First-principles data

At the r2SCAN level, Mo3Ga2 (space group P4/mbm) shows a formation energy per atom of 0.0 eV/atom.

According to r2SCAN, Cs5Ge3 (space group P-4b2) has a formation energy per atom of -0.2 eV/atom.

At the r2SCAN level, Zr3AgHg2 (space group Cmmm) shows a density of 10.43 g/cm3, a formation energy with respect to competing phases of 30 meV atom⁻¹, an E_coh per atom of 3.65 eV/atom and a density of states at the Fermi level of 0.53 per eV per atom.

At the r2SCANh level, Mg2Ni2Ta2O9 (space group P-3c1) shows a calculated Eg of 4.5 eV.